DFT results

According to r2SCAN on HSE06 geometries, Al on Ti's site next to F on O's site in tetragonal SrTiO3 (I4/mcm) (charge +1, spin 1/2, on the O site with 4 Sr and 2 Ti at a mean 2.49 Å, about C1 symmetry, nucleus: F with 1 Al at 2.00 Å, 1 Ti at 2.20 Å and 2 Sr at 2.64 to 2.72 Å, part of the defect, 2.64 Å from the atom with the most spin) (remark: some of the distortion may be the host's own) has a net unpaired spin inside the atomic Voronoi polyhedron of -0.003 electrons.
At the DFT (r2SCAN) level, an H atom (neighbours Ga at 1.59 Å (which has 3 O), Ga at 2.14 Å (2 O); nearest O at 2.64 and 2.88 Å) at an O vacancy holding one H (charge -1; as H on metal; the missing O was bonded to 3 Ga; nearest metals Ga at 1.5 Å, Ga at 2.1 Å, Ga at 2.4 Å, Ga at 3.7 Å and Ga at 3.8 Å) in non-crystalline In–Ga–Zn oxide with [In]:[Ga]:[Zn] = 1:4:1 (remark: such values missed their lab check, which had only other elements; a learned potential made the glass; metals trap two of the electrons, and in HSE06 such forms are almost never as stable as charge +1) shows a C_Q(²H) of 0.074 MHz and an EFG asymmetry parameter η of 0.07.
At the DFT (r2SCAN) level, an In atom (bonded to 6 O; 3.96 Å from the defect) at an O vacancy holding one H (charge -1; as H on metal; the missing O was bonded to 1 In and 2 Zn; nearest metals Zn at 1.6 Å, Zn at 1.8 Å, In at 1.8 Å, In at 2.8 Å and Zn at 2.8 Å) in non-crystalline In–Ga–Zn oxide with [In]:[Ga]:[Zn] = 1:1:4 (remark: such values missed their lab check, which had only other elements; a learned potential made the glass; metals trap two of the electrons, and in HSE06 such forms are almost never as stable as charge +1) shows a quadrupole coupling constant C_Q of ¹¹⁵In of 169 MHz and an EFG asymmetry parameter η of 0.55.
According to r2SCAN+rVV10, a neutral Al atom on Si's site in otherwise bare Si(001)-2×1 surface with a full top layer of As atoms (in-plane supercell area 2.36 nm²) (remark: this method missed its lab check) has a segregation energy from the ninth to the second atomic layer, negative if favourable of -0.73 eV, a ΔE(9→3) between dimer rows, negative when favorable of -0.35 eV, a segregation energy from layer 9 to layer 4 (between dimer rows), negative if favorable of -0.18 eV, a segregation energy from the ninth to the fourth atomic layer (under a dimer row), negative if favourable of 0.20 eV and an E_seg, 9th → 6th layer (negative if favorable) of -0.02 eV.